DFT results

When BAlAsBi in P3m1 is calculated with PBE+D4 (remark: doubtful: the gap is so narrow that the bands may be inverted), the direction-averaged hole mass mh (harmonic mean) is 0.087 m_0.

When Al₄NPAs₂ in #111 (pressurized to 2 GPa) is calculated with DFT (PBEsol), the cell length a is 5.238 Å, the unit-cell parameter c is 5.256 Å, the calculated density is 3.487 g/cm3, the mean nearest-neighbour distance is 2.133 Å and the mean radius of the first coordination shell around the aluminum site is 1.983 Å.